DFT results

cyclo[C(CH2CH3)(SiI2)CHCHCHCH]* → cyclo[C(CH2CH3)(SiI)CHCHCHCH]* + I* on the Si-terminated (111) surface of NiSi2 by harmonic transition-state theory on rev-vdW-DF2 (remark: this method missed its lab check on barriers) → log10 of the forward rate constant in s⁻¹ at 200 °C 8.3, log10 of the forward rate constant in s⁻¹ at 300 °C 9.1, log10 of the forward rate constant in s⁻¹ at 400 °C 9.7, log10 kb (s⁻¹ per site, unit coverages) at 300 °C 3.4
reaction (Cp)* → cyclo[CCHCHCHCH]* + H* on Si-terminated ZrSi2(021) (axes c < a < b) by harmonic transition-state theory on RPBE//rev-vdW-DF2 → log10 of the forward rate constant in s⁻¹ at 200 °C 4.7, log10 of the forward rate constant in s⁻¹ at 300 °C 6.2, log10 of the forward rate constant in s⁻¹ at 400 °C 7.3, log10 kb (s⁻¹ per site, unit coverages) at 300 °C 2.9
the reaction Pt(CH2)(CH3)(cod)* → Pt(CH3)(cod)* + CH2* on Si-terminated PtSi(011) (axes b < a < c), cod: 1,5-cyclooctadiene by harmonic transition-state theory on optB88-vdW//rev-vdW-DF2 (remark: the same calculation in rev-vdW-DF2 missed its lab check on barriers) → log10 of the forward rate constant in s⁻¹ at 200 °C 3.5, log10 of the forward rate constant in s⁻¹ at 300 °C 5.3, log10 of the forward rate constant in s⁻¹ at 400 °C 6.5, log10 kb (s⁻¹ per site, unit coverages) at 300 °C 6.9
the reaction C2H2* → CHC* + H* on Si-terminated C54-TiSi2(111) by harmonic transition-state theory on RPBE//rev-vdW-DF2 → log10 of the forward rate constant in s⁻¹ at 200 °C -6.1, log10 of the forward rate constant in s⁻¹ at 300 °C -2.7, log10 of the forward rate constant in s⁻¹ at 400 °C -0.3, log10 kb (s⁻¹ per site, unit coverages) at 300 °C 3.8, log10 of the reactive sticking probability at 300 °C -4.2
surface reaction Al(CH3)3Cl(ads) + MoO2Cl(ads) → Al(CH3)2Cl(ads) + MoO2(CH3)Cl(ads) on Mo(111) by harmonic transition-state theory on optB88-vdW//rev-vdW-DF2 (remark: the same calculation in rev-vdW-DF2 missed its lab check on barriers; close to its periodic image, so may depend on the cell's size; the barrier may be far too high, as the path may not begin at the reactant's lowest pose; only an estimate, as no saddle converged; further bonds break past the saddle) → log₁₀(k1/s⁻¹), forward step, per site with θ = 1 for each adsorbed reactant, T = 200 °C 4.3, log₁₀(k1/s⁻¹), forward step, per site with θ = 1 for each adsorbed reactant, T = 300 °C 5.8, log₁₀(k1/s⁻¹), forward step, per site with θ = 1 for each adsorbed reactant, T = 400 °C 6.9, log10 kb (s⁻¹ per site, unit coverages) at 300 °C -2.5
CH2C* → CHC* + H* step on ruthenium/silicon-terminated CsCl-type RuSi(110) by harmonic transition-state theory on RPBE//rev-vdW-DF2 → log10 of the forward rate constant in s⁻¹ at 200 °C -1.3, log10 of the forward rate constant in s⁻¹ at 300 °C 1.3, log10 of the forward rate constant in s⁻¹ at 400 °C 3.2, log10 kb (s⁻¹ per site, unit coverages) at 300 °C 7.3
the reaction MoO(NH)(OH)Cl* → MoO(NH)Cl* + OH* on Mo/N-terminated β-Mo2N(001) by harmonic transition-state theory on RPBE//rev-vdW-DF2 → log10 of the forward rate constant in s⁻¹ at 200 °C 3.6, log10 of the forward rate constant in s⁻¹ at 300 °C 5.3, log10 of the forward rate constant in s⁻¹ at 400 °C 6.5, log10 kb (s⁻¹ per site, unit coverages) at 300 °C 12.0
elementary step CH3C(O)CHCHCHCH* + * → CH2C(O)CHCHCHCH* + H* on Rh(111) by harmonic transition-state theory on rev-vdW-DF2 (remark: this method missed its lab check on barriers) → log10 of the forward rate constant in s⁻¹ at 200 °C 9.0, log10 of the forward rate constant in s⁻¹ at 300 °C 9.7, log10 of the forward rate constant in s⁻¹ at 400 °C 10.2, log10 kb (s⁻¹ per site, unit coverages) at 300 °C 6.6
reaction Mo((CH3)3CN)2(N(CH3)2)2* → Mo((CH3)3CN)2(N(CH3)2)* + N(CH3)2* on Si-terminated tetragonal MoSi2(112) precovered with 15.7 Si per nm², lateral cell area: 1.65 nm² by harmonic transition-state theory on optB88-vdW//rev-vdW-DF2 (remark: the same calculation in rev-vdW-DF2 missed its lab check on clean surfaces' barriers; the surface itself rearranges; the layer rearranges into a lower form than its reference; the search may have missed a lower arrangement of the layer; the layer is metastable; may be too fast, as any rise to the separated fragments isn't counted) → log10 of the forward rate constant in s⁻¹ at 200 °C 10.1, log10 of the forward rate constant in s⁻¹ at 300 °C 10.5, log10 of the forward rate constant in s⁻¹ at 400 °C 10.8, log10 of the reactive sticking probability at 300 °C 0.0
elementary step H2* + F* → HF* + H* on Ti5Si3(0001) with mixed Si/Ti termination by harmonic transition-state theory on rev-vdW-DF2 (remark: this method missed its lab check on barriers; the program warned about an electronic state; a much lower path may exist) → log₁₀(k1/s⁻¹), forward step, per site with θ = 1 for each adsorbed reactant, T = 200 °C -17.0, log₁₀(k1/s⁻¹), forward step, per site with θ = 1 for each adsorbed reactant, T = 300 °C -11.8, log₁₀(k1/s⁻¹), forward step, per site with θ = 1 for each adsorbed reactant, T = 400 °C -8.2, log10 kb (s⁻¹ per site, unit coverages) at 300 °C -2.2
surface reaction Zn(C2H5)(ads) + IrCl3(ads) → Zn(C2H5)Cl(ads) + IrCl2(ads) on Ir(111) by harmonic transition-state theory on RPBE//rev-vdW-DF2 → log₁₀(k1/s⁻¹), forward step, per site with θ = 1 for each adsorbed reactant, T = 200 °C 2.3, log₁₀(k1/s⁻¹), forward step, per site with θ = 1 for each adsorbed reactant, T = 300 °C 4.1, log₁₀(k1/s⁻¹), forward step, per site with θ = 1 for each adsorbed reactant, T = 400 °C 5.4
elementary step CH3CNCH3* → CH3CNCH2* + H* at the Al/Rh-terminated (110) surface of RhAl by harmonic transition-state theory on rev-vdW-DF2 (remark: this method missed its lab check on barriers) → log10 of the forward rate constant in s⁻¹ at 200 °C -0.2, log10 of the forward rate constant in s⁻¹ at 300 °C 1.9, log10 of the forward rate constant in s⁻¹ at 400 °C 3.5, log10 kb (s⁻¹ per site, unit coverages) at 300 °C 7.1
elementary step CH3CH2CH2CH2* + * → CH3CH2CH2CH* + H* on Ru(10-11) by harmonic transition-state theory on optB88-vdW//rev-vdW-DF2 (remark: the same calculation in rev-vdW-DF2 missed its lab check on barriers) → log10 of the forward rate constant in s⁻¹ at 200 °C 10.3, log10 of the forward rate constant in s⁻¹ at 300 °C 10.8, log10 of the forward rate constant in s⁻¹ at 400 °C 11.2, log10 kb (s⁻¹ per site, unit coverages) at 300 °C 6.3
elementary step CCCHCHCHCHCHO* + * → CCCHCHCHCHCO* + H* on Cu(111) by harmonic transition-state theory on rev-vdW-DF2 (remark: this method missed its lab check on barriers) → log10 of the forward rate constant in s⁻¹ at 200 °C 1.4, log10 of the forward rate constant in s⁻¹ at 300 °C 3.7, log10 of the forward rate constant in s⁻¹ at 400 °C 5.2, log10 kb (s⁻¹ per site, unit coverages) at 300 °C 7.2
the reaction AlF2I* → AlFI* + F* on Al/Ni-terminated NiAl(110) by harmonic transition-state theory on optB88-vdW//rev-vdW-DF2 (remark: the same calculation in rev-vdW-DF2 missed its lab check on barriers; a bond is so stretched that an adsorbate may be little more than its pieces) → log10 of the forward rate constant in s⁻¹ at 200 °C 5.6, log10 of the forward rate constant in s⁻¹ at 300 °C 6.8, log10 of the forward rate constant in s⁻¹ at 400 °C 7.7
reaction Ta(N(CH3)2)* + H* → Ta* + HN(CH3)2* on Si-terminated TaSi2(10-12) by harmonic transition-state theory on optB88-vdW//rev-vdW-DF2 (remark: the same calculation in rev-vdW-DF2 missed its lab check on barriers; the saddle is only one stage's, and another may be higher; DFT didn't follow the whole path) → log₁₀(k1/s⁻¹), forward step, per site with θ = 1 for each adsorbed reactant, T = 200 °C -7.9, log₁₀(k1/s⁻¹), forward step, per site with θ = 1 for each adsorbed reactant, T = 300 °C -4.2, log₁₀(k1/s⁻¹), forward step, per site with θ = 1 for each adsorbed reactant, T = 400 °C -1.7, log10 kb (s⁻¹ per site, unit coverages) at 300 °C 7.6
the reaction cyclo[CH(SiI)CHCHCHCH]* → (Cp)* + SiI* on Si-terminated TiSi(210) (axes b < c < a) by harmonic transition-state theory on rev-vdW-DF2 (remark: this method missed its lab check on barriers; the saddle has no imaginary mode on a rigid slab; the saddle is mainly another motion than the bond's breaking) → log10 of the forward rate constant in s⁻¹ at 200 °C 8.7, log10 of the forward rate constant in s⁻¹ at 300 °C 9.2, log10 of the forward rate constant in s⁻¹ at 400 °C 9.6, log10 kb (s⁻¹ per site, unit coverages) at 300 °C 7.2
Al(CH3)2ClI* + TiI3* ⟶ Ti(CH3)I3* + Al(CH3)ClI* step at the Al-terminated γ-TiAl (110) slab by harmonic transition-state theory on RPBE//rev-vdW-DF2 (remark: the saddle is only one stage's, and another may be higher; the barrier may be too low, as DFT didn't follow the whole path; DFT didn't follow the whole path) → log₁₀(k1/s⁻¹), forward step, per site with θ = 1 for each adsorbed reactant, T = 200 °C -1.0, log₁₀(k1/s⁻¹), forward step, per site with θ = 1 for each adsorbed reactant, T = 300 °C 1.2, log₁₀(k1/s⁻¹), forward step, per site with θ = 1 for each adsorbed reactant, T = 400 °C 2.8, log10 kb (s⁻¹ per site, unit coverages) at 300 °C 2.1
elementary step Ti(NH2)I4* → Ti(NH)I4* + H* at the N/Ti-terminated (100) surface of TiN by harmonic transition-state theory on rev-vdW-DF2 (remark: this method missed its lab check on barriers) → log10 of the forward rate constant in s⁻¹ at 200 °C 1.5, log10 of the forward rate constant in s⁻¹ at 300 °C 3.5, log10 of the forward rate constant in s⁻¹ at 400 °C 4.9, log10 kb (s⁻¹ per site, unit coverages) at 300 °C 8.4
the reaction BH2OH* → BHOH* + H* on W(110) by harmonic transition-state theory on optB88-vdW//rev-vdW-DF2 (remark: the same calculation in rev-vdW-DF2 missed its lab check on barriers) → log10 of the forward rate constant in s⁻¹ at 200 °C 10.7, log10 of the forward rate constant in s⁻¹ at 300 °C 11.3, log10 of the forward rate constant in s⁻¹ at 400 °C 11.7, log10 kb (s⁻¹ per site, unit coverages) at 300 °C 8.8, log10 of the reactive sticking probability at 300 °C 0.0
reaction SiHN(C(CH3)(NCH3))(CH3)* → Me-amd* + SiH* on Sc/Si-terminated ScSi(010) (axes c < a < b), Me-amd: N,N'-dimethylacetamidinate by harmonic transition-state theory on optB88-vdW//rev-vdW-DF2 (remark: the same calculation in rev-vdW-DF2 missed its lab check on barriers; the program warned about an electronic state) → log10 of the forward rate constant in s⁻¹ at 200 °C 12.6, log10 of the forward rate constant in s⁻¹ at 300 °C 12.7, log10 of the forward rate constant in s⁻¹ at 400 °C 12.7, log10 kb (s⁻¹ per site, unit coverages) at 300 °C 1.6
reaction SiN(CH3)2* → N(CH3)2* + Si* on Si-terminated IrSi(011) (axes b < a < c) by harmonic transition-state theory on optB88-vdW//rev-vdW-DF2 (remark: the same calculation in rev-vdW-DF2 missed its lab check on barriers) → log10 of the forward rate constant in s⁻¹ at 200 °C 10.6, log10 of the forward rate constant in s⁻¹ at 300 °C 11.1, log10 of the forward rate constant in s⁻¹ at 400 °C 11.4, log10 kb (s⁻¹ per site, unit coverages) at 300 °C 10.6
step in which adsorbed AlH(CH3)2I and adsorbed TiI3 react to give adsorbed Al(CH3)2I and adsorbed TiHI3 on Al-terminated Al3Ti(110) by harmonic transition-state theory on r2SCAN+rVV10//rev-vdW-DF2 (remark: the same calculation in rev-vdW-DF2 missed its lab check on barriers; a bond is so stretched that an adsorbate may be little more than its pieces; the saddle is only one stage's, and another may be higher; the barrier may be far too high, as the path may not begin at the reactant's lowest pose; DFT didn't follow the whole path) → log₁₀(k1/s⁻¹), forward step, per site with θ = 1 for each adsorbed reactant, T = 200 °C 6.9, log₁₀(k1/s⁻¹), forward step, per site with θ = 1 for each adsorbed reactant, T = 300 °C 7.8, log₁₀(k1/s⁻¹), forward step, per site with θ = 1 for each adsorbed reactant, T = 400 °C 8.5
reaction NH* + O* → OH* + N* on Ni/Si-terminated NiSi(010) (axes b < a < c) by harmonic transition-state theory on r2SCAN+rVV10//rev-vdW-DF2 (remark: the same calculation in rev-vdW-DF2 missed its lab check on barriers) → log₁₀(k1/s⁻¹), forward step, per site with θ = 1 for each adsorbed reactant, T = 200 °C -3.8, log₁₀(k1/s⁻¹), forward step, per site with θ = 1 for each adsorbed reactant, T = 300 °C -0.9, log₁₀(k1/s⁻¹), forward step, per site with θ = 1 for each adsorbed reactant, T = 400 °C 1.2, log10 kb (s⁻¹ per site, unit coverages) at 300 °C 3.9
dissociation step *Sc(C2H4)Cl2 → *ScCl2 + *C2H4 on the (111) facet of Al3Sc terminated by both Al and Sc by harmonic transition-state theory on optB88-vdW//rev-vdW-DF2 (remark: the same calculation in rev-vdW-DF2 missed its lab check on barriers) → log10 of the forward rate constant in s⁻¹ at 200 °C 9.7, log10 of the forward rate constant in s⁻¹ at 300 °C 10.5, log10 of the forward rate constant in s⁻¹ at 400 °C 11.1, log10 kb (s⁻¹ per site, unit coverages) at 300 °C 10.2
reaction Cu(acac)2* → Cu(acac)* + acac* on Al-terminated θ-CuAl2(001) precovered with 10.9 O per nm², 1.83 nm² cell, acac: acetylacetonate by harmonic transition-state theory on r2SCAN+rVV10//rev-vdW-DF2 (remark: the same calculation in rev-vdW-DF2 missed its lab check on clean surfaces' barriers; the surface itself rearranges; the layer rearranges into a lower form than its reference; an adsorbed state may be short-lived; it may split as it lands; the layer has a lower arrangement that the search missed; counts from the reactant's rearranged layer; the top may be too high, as its layer is in a higher form than the reactant's; only an estimate, as no saddle converged; further bonds break past the saddle) → log10 of the forward rate constant in s⁻¹ at 200 °C 9.0, log10 of the forward rate constant in s⁻¹ at 300 °C 9.4, log10 of the forward rate constant in s⁻¹ at 400 °C 9.7
AlH2(N(CH3)3)(a) → AlH(N(CH3)3)(a) + H(a) on cobalt(0001) by harmonic transition-state theory on RPBE//rev-vdW-DF2 → log10 of the forward rate constant in s⁻¹ at 200 °C 13.0, log10 of the forward rate constant in s⁻¹ at 300 °C 13.1, log10 of the forward rate constant in s⁻¹ at 400 °C 13.1, log10 kb (s⁻¹ per site, unit coverages) at 300 °C 11.7
elementary step C5H6* → C5H5* + H* on the Co/Si-terminated (100) surface of CoSi by harmonic transition-state theory on RPBE//rev-vdW-DF2 → log10 of the forward rate constant in s⁻¹ at 200 °C 8.5, log10 of the forward rate constant in s⁻¹ at 300 °C 9.5, log10 of the forward rate constant in s⁻¹ at 400 °C 10.1, log10 kb (s⁻¹ per site, unit coverages) at 300 °C 8.3, log10 of the reactive sticking probability at 300 °C -6.6
AlHF2* → AlHF* + F* on the Al-terminated Al3Ta(110) surface by harmonic transition-state theory on r2SCAN+rVV10//rev-vdW-DF2 (remark: the same calculation in rev-vdW-DF2 missed its lab check on barriers) → log10 of the forward rate constant in s⁻¹ at 200 °C 4.8, log10 of the forward rate constant in s⁻¹ at 300 °C 6.3, log10 of the forward rate constant in s⁻¹ at 400 °C 7.3, log10 kb (s⁻¹ per site, unit coverages) at 300 °C 13.0, log10 of the reactive sticking probability at 300 °C 0.0
the reaction SiH2F* → SiHF* + H* on Si-terminated Mo3Si(110) by harmonic transition-state theory on RPBE//rev-vdW-DF2 → log10 of the forward rate constant in s⁻¹ at 200 °C 11.1, log10 of the forward rate constant in s⁻¹ at 300 °C 11.5, log10 of the forward rate constant in s⁻¹ at 400 °C 11.8
CH3NCC(CH2)O* decomposition to CH3NC* + CH2CO* on an Ni-terminated δ-Ni2Si(100) slab with axes labelled so that b < a < c by harmonic transition-state theory on r2SCAN+rVV10//rev-vdW-DF2 (remark: the same calculation in rev-vdW-DF2 missed its lab check on barriers) → log10 of the forward rate constant in s⁻¹ at 200 °C 3.1, log10 of the forward rate constant in s⁻¹ at 300 °C 5.2, log10 of the forward rate constant in s⁻¹ at 400 °C 6.7, log10 kb (s⁻¹ per site, unit coverages) at 300 °C 4.0
reaction EtCpH* → (EtCp)* + H* on Si-terminated CoSi2(111), EtCpH: 1-ethylcyclopentadiene by harmonic transition-state theory on optB88-vdW//rev-vdW-DF2 (remark: the same calculation in rev-vdW-DF2 missed its lab check on barriers) → log10 of the forward rate constant in s⁻¹ at 200 °C 8.5, log10 of the forward rate constant in s⁻¹ at 300 °C 9.6, log10 of the forward rate constant in s⁻¹ at 400 °C 10.4, log10 kb (s⁻¹ per site, unit coverages) at 300 °C 7.9, log10 of the reactive sticking probability at 300 °C -0.8